Formula, Case, Functional, Remark, Result
decomposition of adsorbed CNH2 to adsorbed NH2 and adsorbed atomic carbon on the Ni(111) surface, -, optB88-vdW//rev-vdW-DF2, the same calculation in rev-vdW-DF2 missed its lab check, E_a from the adsorbed reactant 1.84 eV
Ta(NH3)Br2(ads) → Ta(NH3)Br(ads) + Br(ads) on ε-TaN(10-11) (N termination), -, r2SCAN+rVV10//rev-vdW-DF2, the same calculation in rev-vdW-DF2 missed its lab check, E_a from the adsorbed reactant 0.11 eV
elementary step SiCl3I* → SiCl2I* + Cl* on the Si-terminated (210) surface of TiSi (cell with b < c < a), -, rev-vdW-DF2, this method missed its lab check; DFT didn't follow the whole path, "E_a from the adsorbed reactant 0.26 eV; transition-state level on the energy profile, with the gas-phase reactant as zero -0.59 eV"
reaction Al(Me-amd)(C2H5)2* → Al(C2H5)2* + Me-amd* on Al-terminated θ-CuAl2(001), "Me-amd: N,N'-dimethylacetamidinate", r2SCAN+rVV10//rev-vdW-DF2, "the same calculation in rev-vdW-DF2 missed its lab check; a lower path, on which other bonds change too, may exist; DFT didn't follow the whole path", "E_a from the adsorbed reactant 1.60 eV; transition-state level on the energy profile, with the gas-phase reactant as zero -0.40 eV"
the reaction RuO4* → RuO3* + O* on Ru(0001) precovered with 9.8 O per nm², 1.02 nm² cell, optB88-vdW//rev-vdW-DF2, "the same calculation in rev-vdW-DF2 missed its lab check on clean surfaces' barriers; the saddle has no imaginary mode on a rigid slab; the layer rearranges into a higher form than its reference, and a lower one may exist", "E_a from the adsorbed reactant 0.19 eV; reverse barrier height, E_b,rev, from products at infinite separation on the surface 1.14 eV; transition-state level on the energy profile, with the gas-phase reactant as zero -2.14 eV"
the reaction SiHF* → SiH* + F* on Si/Ti-terminated C54-TiSi2(131) (axes a < b < c), -, rev-vdW-DF2, this method missed its lab check; the saddle is mainly another motion than the bond's breaking, E_a from the adsorbed reactant 0.19 eV
CH3C(CH2)O(ads) → CH3CO(ads) + CH2(ads) on Cu(111), -, RPBE//rev-vdW-DF2, -, E_a from the adsorbed reactant 1.61 eV
the reaction CH3CH2CH2* → CH3CHCH2* + H* on Si-terminated hexagonal MoSi2(10-11), -, RPBE//rev-vdW-DF2, "the surface itself rearranges; the barrier may be too low, as DFT didn't follow the whole path", E_a from the adsorbed reactant 1.61 eV
fragmentation of adsorbed Ni(PF3)2 into Ni(PF3) and PF3 adspecies on Si-terminated NiSi2(111), -, optB88-vdW//rev-vdW-DF2, the same calculation in rev-vdW-DF2 missed its lab check, E_a from the adsorbed reactant 1.04 eV
reaction Ni(PF3)* → Ni* + PF3* on Ni-terminated δ-Ni2Si(100) (axes b < a < c), -, RPBE//rev-vdW-DF2, -, E_a from the adsorbed reactant 0.79 eV
fragmentation of adsorbed CHOH into CH and OH adspecies on Al-terminated Al3Ta(110), -, r2SCAN+rVV10//rev-vdW-DF2, the same calculation in rev-vdW-DF2 missed its lab check, E_a from the adsorbed reactant 0.07 eV
the reaction Al(Me-amd)Cl2* → Al(Me-amd)Cl* + Cl* on Al/Co-terminated CoAl(110), "Me-amd: N,N'-dimethylacetamidinate", r2SCAN+rVV10//rev-vdW-DF2, "the same calculation in rev-vdW-DF2 missed its lab check; close to its periodic image, so may depend on the cell's size; the slab's lower magnetic state isn't used", "E_a from the adsorbed reactant 0.21 eV; transition-state level on the energy profile, with the gas-phase reactant as zero -2.15 eV"
decomposition of surface-bound MoOI to surface-bound MoI and oxygen adatom on Mo(111), -, optB88-vdW//rev-vdW-DF2, the same calculation in rev-vdW-DF2 missed its lab check, E_a from the adsorbed reactant 0.84 eV
splitting of chemisorbed RuCl4 into adsorbed RuCl3 and a chlorine adatom on Al-terminated RuAl(100), -, r2SCAN+rVV10//rev-vdW-DF2, "the same calculation in rev-vdW-DF2 missed its lab check; may be bound too weakly, as this method favours another spin", "E_a from the adsorbed reactant 0.57 eV; transition-state level on the energy profile, with the gas-phase reactant as zero -6.47 eV"
dissociation step *HCOOH → *HCO + *OH on Cl/Rh(111) with 6.0 Cl atoms per nm² already on the surface, supercell area of 1.01 nm², r2SCAN+rVV10//rev-vdW-DF2, "the same calculation in rev-vdW-DF2 missed its lab check on clean surfaces' barriers; the barrier may be too high, as the path starts above the reactants' lowest state; the slab's lower magnetic state isn't used", "E_a from the adsorbed reactant 1.20 eV; reverse barrier height, E_b,rev, from products at infinite separation on the surface 0.68 eV; transition-state level on the energy profile, with the gas-phase reactant as zero 0.27 eV; coverage-induced shift of the transition-state energy from its clean-surface value, both relative to the gas phase 0.75 eV"
CHCHCCCHC(ads) → CHCHC(ads) + CCHC(ads) on Ir(211), -, r2SCAN+rVV10//rev-vdW-DF2, the same calculation in rev-vdW-DF2 missed its lab check, E_a from the adsorbed reactant 1.38 eV
NH2N* → NHN* + H* on Hf/N-terminated HfN(100), -, RPBE//rev-vdW-DF2, the program warned about an electronic state, E_a from the adsorbed reactant 0.80 eV
AlHCl* → AlH* + Cl* on Al/Sc-terminated Al3Sc(111), -, rev-vdW-DF2, this method missed its lab check, E_a from the adsorbed reactant 0.30 eV
dissociation of adsorbed MoCl3 into adsorbed MoCl2 and Cl on Mo/N-terminated β-Mo2N(001), -, r2SCAN+rVV10//rev-vdW-DF2, the same calculation in rev-vdW-DF2 missed its lab check, E_a from the adsorbed reactant 0.00 eV
reaction Al(iPr-amd)* → Al* + iPr-amd* on Al/Ni-terminated NiAl(110), "iPr-amd: N,N'-diisopropylacetamidinate", rev-vdW-DF2, this method missed its lab check, E_a from the adsorbed reactant 2.07 eV
CHNH(ads) → CH(ads) + NH(ads) on Pt(111), -, RPBE//rev-vdW-DF2, -, E_a from the adsorbed reactant 1.93 eV
Al(N(CH3)3)* → Al* + N(CH3)3* on Al/Rh-terminated RhAl(110), -, rev-vdW-DF2, this method missed its lab check, E_a from the adsorbed reactant 1.06 eV
the reaction (Cp)* → cyclo[CCHCHCHCH]* + H* on Co/Si-terminated CoSi2(110), -, optB88-vdW//rev-vdW-DF2, the same calculation in rev-vdW-DF2 missed its lab check, E_a from the adsorbed reactant 1.30 eV
reaction CHOH* → CH* + OH* on Al-terminated γ-TiAl(110), -, rev-vdW-DF2, this method missed its lab check, E_a from the adsorbed reactant 0.02 eV